DFT results

Formula, Case, Theory, Remark, Thermodynamically stable charge state across the entire band gap of Si [e]
a Si dangling bond (backed by three O) with added F near the interface of nitrided SiO2 on Si(001), 5.9 Å into the amorphous SiO2 from interface 1, r2SCAN, one site in one model; shallow levels aren't counted; a lower structure may be missing, 0.00